Simulation summary

a free-standing (011) film of 3 cation layers cut from monoclinic (P21/c) Hf0.5Zr0.5O2, Hf and Zr in alternate planes, bare
functional: r²SCAN+rVV10
remark: the same calculation in HSE06 missed its lab check; the k-mesh can miss a band edge
IE from the bulk valence band edge (higher-E_vac face): 7.18 eV
bulk-based ionization potential (IP) of the surface with lower E_vac: 6.44 eV

free-standing wz-GaN(112̄0) (bulk space group P6_3mc, thickness of 10 cation layers), 3 HF adsorbed on each surface per 29 Å² cell
functional: r²SCAN+rVV10
remark: the same calculation in HSE06 missed its lab check; some molecules are loosely bound and turn easily; sensitive to the arrangement of H; the k-mesh can miss a band edge
IE from the bulk valence band edge (higher-E_vac face): 7.76 eV
bulk-based ionization potential (IP) of the surface with lower E_vac: 6.50 eV

a free-standing (101) film of 8 cation layers cut from polar orthorhombic (Pca21) HfO2, polar axis c, with 2 × (F⁻ added on the positive face and O replaced by F on the negative face) per 36 Å² cell
functional: one-shot HSE06 on r²SCAN+rVV10 orbitals and geometries
remark: this method missed its lab check; it may have no barrier to the lower form; only metastable; the k-mesh can miss a band edge
bulk-based ionization potential (IP) of the positive polar face: 8.14 eV
ionization energy from the bulk VBM at the negative polar surface: 7.68 eV

a free-standing (11-20) film of 2 cation layers cut from α (corundum, R-3c) Ga2O3, indexed on a 5.0 × 5.0 × 13.4 Å cell, bare
functional: one-shot HSE06 on r²SCAN+rVV10 orbitals and geometries
remark: not checked against measurements; it may have no barrier to the lower form; only metastable; the k-mesh can miss a band edge
energy from the valence band maximum to the vacuum level (average of both surfaces): 8.06 eV
average electron affinity (EA) of the top and bottom surfaces: 4.87 eV
theoretical bandgap energy (counting any surface states): 3.19 eV

free-standing (101) slab of tetragonal (P42/nmc) HfO₂ with 6 cation layers, indexed with a = 3.6 Å, b = 3.6 Å, c = 5.2 Å, no adsorbates, Nd-doped in the second cation layer, 2 Nd on Hf sites and 1 O vacancy per 45 Å² cell
functional: r²SCAN+rVV10
remark: not checked against measurements; the doped film is only metastable; the k-mesh can miss a band edge; 4f levels left out
ionization potential (IP) at the face nearest the dopants: 5.80 eV
ionization energy (IE) on the side opposite the dopants: 7.15 eV
electron affinity E_ea of the film face nearer the dopant atoms: 2.01 eV
electron affinity χ on the far side of the film: 3.36 eV
theoretical bandgap energy (counting any surface states): 3.80 eV

substrate-free ZrO₂ film with a thickness of 8 cation layers, cut parallel to the (101) plane of the polar Pca21 crystal, polar axis c, with 1 × (O²⁻ added on the positive face and O²⁻ taken off on the negative face) per 37 Å² cell
functional: r²SCAN+rVV10
remark: the same calculation in HSE06 missed its lab check; the k-mesh can miss a band edge
bulk-based ionization potential (IP) of the positive polar face: 6.75 eV
ionization energy from the bulk VBM at the negative polar surface: 5.54 eV

anatase TiO₂ (101) (bulk I41/amd, free-standing slab, 4 cation layers), ε_xx = ε_yy = +2%, clean slab
functional: r²SCAN+rVV10
remark: the same calculation in HSE06 missed its lab check; the k-mesh can miss a band edge
E_vac − E_VBM(bulk) averaged over both surfaces: 7.83 eV

free-standing wz-AlN(101̄0) (bulk space group P6_3mc, thickness of 6 cation layers), (2×1) surface cell of 31 Å², 1 H₂O adsorbed per side
functional: r²SCAN+rVV10
remark: the same calculation in HSE06 missed its lab check; sensitive to the arrangement of H; the k-mesh can miss a band edge
E_vac − E_VBM(bulk) averaged over both surfaces: 4.75 eV